Calculated properties

* Ni solute occupying a host-atom site in the Σ5 (210)/[001] symmetric tilt GB of fcc Cu, GB coverage of one Ni atom per 0.14 nm², uniaxial strain along the GB normal at 0 K with no lateral strain, 30-site bicrystal supercell, shortest dimension 3.6 Å, 12 Å between GBs, zero strain at the solute-free bicrystal length, positive in tension: RPBE (remark: the boundary hardly binds this guest, so it's unlikely to reach this coverage) normal stress at 0% strain 0.9 GPa, normal stress at 3% strain 4.9 GPa, normal stress at 6% strain 8.1 GPa, normal stress at 9% strain 10.5 GPa, normal stress at 12% strain 12.4 GPa, normal stress at 15% strain 13.8 GPa